With RPBE ΔSCF on r²SCAN+rVV10 geometries, we obtain for an I atom (bonded to 3 Rh of the surface) of reacted TiI4 (split into I3Ti (on Rh) and I (on Rh)) on clean Rh(111) surface (areal coverage of 1.01 per square nanometer) (remark: its lab check passed, but had no case like this; other products may be lower) an I 3d5/2 BE (vs. EF, one-point calibration to experiment) of 619.76 eV.